Simulation summary

[DFT-r2SCAN] Al substituted at the Ti position in non-crystalline Ti47N33O20, mean value over the sites sampled (remark: not checked against measurements; a learned potential made the glass; some hops differ from the host atom's; sites were chosen for an easy hop of the host's atom): defect-pair binding energy with a neighbouring V_Ti (positive: attractive, negative: repulsive) = 0.36 eV, vacancy-hop activation energy relative to Ti self-diffusion (migration barrier difference minus binding energy) = -0.89 eV
[transition-state theory with Eckart tunneling on PW6B95-D3(BJ)//ωB97X-D3(BJ)] formation of Mo(OH)Cl5 from MoOCl4 and HCl via gas-phase addition (remark: not checked against measurements; may be far slower at low pressure): common logarithm of the high-pressure limiting rate coefficient in cm³ molecule⁻¹ s⁻¹ at 100 °C = -27.8, common logarithm of the high-pressure limiting rate coefficient in cm³ molecule⁻¹ s⁻¹ at 200 °C = -24.7, common logarithm of the high-pressure limiting rate coefficient in cm³ molecule⁻¹ s⁻¹ at 300 °C = -22.7, common logarithm of the high-pressure limiting rate coefficient in cm³ molecule⁻¹ s⁻¹ at 400 °C = -21.3
[LAK on r2SCAN geometries] amorphous In-Ga-O with In:Ga = 2:1, O atom (bonded to 2 In and 1 Ga; to 3 In and 1 Ga without the defect; 1.77 Å from the defect) at an O vacancy (charge +2; the missing O was bonded to 3 In and 1 Ga; nearest metals In at 2.1 Å, Ga at 2.1 Å, In at 2.4 Å, In at 2.7 Å and Ga at 3.1 Å) (remark: such values missed their lab check; a learned potential made the glass): ¹⁷O quadrupolar coupling constant C_Q = 4.54 MHz
[ωB97M-V/SMD//B3LYP-D4] rupture of the silicon–oxygen bond of SiF3–OB(OH)2, a molecular model of borosilicate glass, through H3O⁺-mediated acid hydrolysis in water, 1 M etchant, 3 more waters treated explicitly, associative channel (remark: this method missed its lab check; in ωB97M-V/SMD it lies below a neighboring minimum, so is no barrier from that side; probably too high, as the hydronium must stay beside the bond): ΔG‡ for H transfer via TS3 measured from the separated reactants at 25 °C = 48.9 kJ mol⁻¹
[r2SCAN+rVV10] H-covered 4H-SiC(0001) with one adatom bound to each topmost Si, etch step (*C)3SiH + HF(g) + H2O(g) → (*C)3SiF + H2(g) + H2O(g) (HF replacing H, with H2O as the proton's relay), simulation cell of 0.98 nm² (remark: on the hexagonally stacked one of this polytype's two terraces; charges from the smooth valence density): transition-state Bader charge q of the reacting silicon atom = 2.81 e, transition-state Bader charge q of the reacting fluorine atom = -0.84 e, transition-state Bader charge q of the reacting oxygen atom = -1.26 e
[r2SCAN+rVV10] Nb_W–H_ad defect pair in a free-standing trigonal-prismatic (2H) WS2 monolayer (remark: the same atoms are lower as another defect; such values missed their lab check): acceptor ionization energy (0/-1) = 2.10 eV, charge-state transition level (0/-1) under the CBM = -0.13 eV, absolute (0/-1) transition level (vacuum level = 0) = -3.85 eV
[rev-vdW-DF2] reaction ring-C6* → chain-C6* on Co/Si-terminated CoSi(100), chain-C6: a chain of bare carbon atoms, ring-C6: a ring of bare carbon atoms (remark: the surface itself rearranges; the barrier may be too low, as DFT didn't follow the whole path): dTS(C–C) of the breaking bond = 1.96 Å, absolute value of the transition-state imaginary frequency, frozen slab = 246 cm-1, net Bader charge of the adsorbate at the transition state = -3.23 e, ZPE(TS) − ZPE(reactant state) = -0.06 eV
[HSE06-D3(BJ)//r2SCAN+rVV10 with a CCSD(T) cluster correction] otherwise H-covered Si(110), reaction SiH4(g) → SiH3* + H* (dissociative adsorption) at two bonded surface atoms (bare Si and bare Si), 1.25 nm² cell (remark: r2SCAN+rVV10 missed its lab check on barriers): Ea from the adsorbed state = 0.47 eV, energy of the transition state above the separated reactants = 0.15 eV, Ea,rev = 2.51 eV, overall energy barrier (largest rise from any state to a later one) = 0.47 eV
[r2SCAN + Boltzmann transport with electron-phonon scattering] γ''-NbNi3 (remark: this method missed its lab check on Hall coefficients for a constant mean free path): normal Hall coefficient at 295 K (low field along a, negative for n-type conduction) = 1.79 ×10⁻¹⁰ m³/C, RH (ordinary, B → 0, B ∥ c, T = 295 K, negative if electron-like) = 2.17 ×10⁻¹⁰ m³/C, ordinary RH at 295 K (low-field limit, directional average, negative if electron-like) = 1.92 ×10⁻¹⁰ m³/C, 295 K Hall mobility calculated from directional means (phonon scattering only) = 18 cm2/V·s
[ωB97M-V//ωB97X-D3(BJ)] gas-phase dissociative electron attachment e⁻ + SnMe3(OMe) → SnMe2(OMe) + CH3⁻ (remark: not checked against measurements): thermochemical reaction threshold ΔE(0 K) = 2.89 eV
[optB88-vdW//r2SCAN+rVV10] clean Pt(111) surface, reaction MoO2Cl2 → MoO2Cl* + Cl* at a full inhibitor layer of aniline (bound by aniline → aniline*; 1.8 per nm²), A = 1.67 nm² per cell (remark: not checked against measurements; an unconfirmed saddle): saddle-point energy relative to the isolated reactants = -1.36 eV, shift of the transition-state energy by the inhibitor, inhibited less uninhibited surface, each at its best site = -0.25 eV
[RPBE//rev-vdW-DF2] RuCl3 on the (0001) surface of ruthenium (remark: the same calculation in rev-vdW-DF2 missed its lab check; some starts fell apart, so it may be short-lived): adsorption energy E_ads (negative = bound) = -3.31 eV, energy of formation from Ru(s), HCl(g) and H2(g) = -1.11 eV
[DFT-r2SCAN] polar orthorhombic (Pca21) HfO2 with Gd on 3.12% of the cation sites, Sc on 3.12% of the cation sites and compensating vacancies on 1.56% of the O sites, stress-free, one quasi-random Hf30GdScO63 cell, lowest unconstrained path found for polarization reversal in 32 formula units (remark: not checked against measurements): polarization reversal barrier = 53.2 meV per formula unit
[DFT-PBEsol] (203)[010] symmetric tilt GB in C11b-structured WSi2 (remark: not checked against measurements; a lower structure may exist): work of separation = 3.62 J/m²
[transition-state theory on optB88-vdW//r2SCAN+rVV10] methylated a-SiO2 (SiOCH model) with 2.8 Si-CH3 and 1.4 OH per nm², reaction O-H* + Ru(tmm)(CO)3 → O-Ru(CO)3(tmm·H)* (Ru(tmm)(CO)3 = tricarbonyl(trimethylenemethane)ruthenium) at a full inhibitor layer of pivalic acid (bound by tBuCOOH + OH* → C5H9O2* + H2O; 0.7 per nm²), surface cell area 1.45 nm², p = 10 Pa (remark: not checked against measurements; one patch of a glass that a learned potential made; the slab may have a lower form; with estimated vibrations): Arrhenius activation energy of the surface reaction starting from the adsorbed state at 250 °C = 1.38 eV, log10[k(250 °C)/s⁻¹] for the adsorbed precursor state reacting = -0.2, log10 of the reverse rate constant in s⁻¹ at 250 °C = 3.7, log10 of the forward turnover frequency in s⁻¹ at 250 °C, neglecting the reverse reaction = -7.4
[optB88-vdW//rev-vdW-DF2] CCCC* → CCC* + C* on Si-terminated PtSi(011) (b < a < c setting) (remark: not checked against measurements; the surface itself rearranges): reaction energy E_rxn, non-interacting separate adsorbates = 2.25 eV
[ωB97M-V//ωB97X-D3(BJ)] gas-phase dissociative electron attachment e⁻ + InMe2(OPh) → InMe(OPh)⁻ + CH3 (remark: not checked against measurements): thermochemical reaction threshold ΔE(0 K) = 0.50 eV
[DFT-r2SCAN] amorphous oxide with a metal composition of In:Ga:Zn = 2:1:2, Zn atom (bonded to 4 O; 3.76 Å from the defect) at an O vacancy (charge 0; the missing O was bonded to 2 In and 2 Zn; nearest metals Zn at 1.6 Å, Zn at 1.7 Å, In at 1.9 Å, In at 2.6 Å and Ga at 3.4 Å) (remark: such values missed their lab check; a learned potential made the glass): electric quadrupole interaction constant C_Q(⁶⁷Zn) = 9.0 MHz, electric field gradient asymmetry parameter = 0.70
[rev-vdW-DF2] reaction Ta(CH3)Br4* + H* → TaBr4* + CH4* on Al-terminated Al3Ta(110) (remark: this method missed its lab check; a lower minimum lies just before the saddle): E_act vs. separately adsorbed reactants = 0.45 eV
[DFT-r2SCAN] Al3Pd2 [P-3m1], Al monovacancy, Wyckoff multiplicity 2, site symmetry 3m.: relaxation volume in a 135-site supercell = -2.9 Å³
[DFT-PBEsol] wurtzite GaN with B on 12.5% of the cation sites, stress-free, one quasi-random Ga42B6N48 cell (remark: not checked against measurements): static dielectric constant in the c-plane, strain-clamped = 10.36, static k value along c at fixed strain = 11.71
[DFT-r2SCAN] C [Fd-3m], [100] tensile test at a constant confining pressure of 4 GPa, other stresses relaxed, stress and strain measured from the hydrostatically compressed state: bond length d of the most stretched C–C pair at a tensile strain of 27.5% = 1.697 Å, bond length d of the most stretched C–C pair at a tensile strain of 30% = 1.715 Å
[r2SCAN+rVV10 with HSE06 band edges] 2H-MoSe2, interstitial Si, using elemental reference phases for the atomic chemical potentials (remark: a lower state may be missing; not checked against measurements): formation energy with the Fermi level at midgap = 3.23 eV, defect charge state q (EF at midgap) = 0.00 e
[HSE06 ΔSCF on r2SCAN+rVV10 geometries] hydroxylated w-ZnO(0001) with a bridging OH coverage of 5.6 nm⁻², N atom (in C6H18HfN3; bonded to 2 C and Hf) of the adsorbed product of the step O-H* + Hf(NMe2)4 → O-Hf(NMe2)3* + HNMe2, adsorbed at a surface density of 0.92 × 10¹⁴ per cm² (remark: its lab check passed, but had no case like this; the slab has an unscreened polarization field; the slab's own field lowers the top's lines by roughly 0.2 eV against the substrate's; the product may have lower forms): N 1s BE (vs. E_vac of the adsorbate-free surface, one-point calibration to experiment) = 401.09 eV
[ωB97M-V//ωB97X-D3(BJ)] the gas-phase dissociation ScCl2(SH)⁻ → ScCl(SH) + Cl⁻ (remark: not checked against measurements): E_diss at 0 K = 3.31 eV
[r2SCAN+rVV10] the 180° domain wall on (11-20) in wurtzite MgSe, the armchair inversion boundary (remark: not checked against measurements; small changes of the gap are unreliable): calculated Eg (of a single domain, on the supercell's k-mesh) = 3.33 eV, calculated Eg (with the walls, on the supercell's k-mesh) = 3.27 eV, ΔE_VBM relative to a single domain = 0.08 eV, conduction band offset relative to a single domain = 0.02 eV
[DD-r2SCAN] sinoite (N2OSi2), O on the N site, most stable geometry for each charge state (remark: not checked against measurements): charge-state transition level (+1/-1) referenced to the VBM = 5.57 eV, pressure coefficient of the (+1/-1) charge transition level with respect to the valence band edge = 21 meV/GPa, pressure coefficient of the energy separation from the (+1/-1) level up to the CBM = 42 meV/GPa
[r2SCAN+rVV10] Cu2O(100) with 5.6 bridging OH per nm² (a model of copper's native oxide), reaction O-H* + Mo(NMe2)4 → O-Mo(NMe2)3* + HNMe2 (Mo(NMe2)4 = tetrakis(dimethylamido)molybdenum), 1.43 nm² cell (remark: not checked against measurements): ΔE, separated reactants → adsorbed products = -1.79 eV, overall reaction energy, separated reactants to separated products = -1.28 eV, product desorption energy = 0.52 eV
[optB88-vdW//rev-vdW-DF2] Ti(C6H6) adsorbed on Si-terminated C49-TiSi2(021) (axes a < c < b) (remark: the same calculation in rev-vdW-DF2 missed its lab check): energy of formation from Ti(s), CH4(g) and H2(g) = 3.70 eV
[RPBE] AsH3 adsorbed on the clean Mo(110) surface, intact molecule, surface coverage 0.89 nm^-2 (remark: the same calculation in r2SCAN+rVV10 missed its lab check; at best metastable, as a reacted form is lower in r2SCAN+rVV10): adsorption energy (negative if bound) = -0.58 eV
[DFT-PBEsol] Mo3Si [Pm-3n], B on the Si site (remark: not checked against measurements): ΔEf relative to the most stable B site (Mo-rich limit set by E_f = 0 for a native defect) = 0.00 eV, ΔEf relative to the most stable B site (Si-rich limit set by E_f = 0 for a native defect) = 0.83 eV, formation energy above that of the most favorable B site, for chemical potentials at the middle of their allowed range = 0.00 eV
[DFT-r2SCAN] BP [F-43m], full 60° dislocation, Burgers vector 1/2⟨110⟩, line along ⟨110⟩, glide plane (111), core structure: glide set, with a 5/7 ring and a single period, dipole array with cores 16 Å apart (remark: not checked against measurements): lowest Voronoi volume change per atom with respect to the bulk, P core = -8.8 %, max. ΔV/V_bulk of the atomic Voronoi cells at the P core = 22.4 %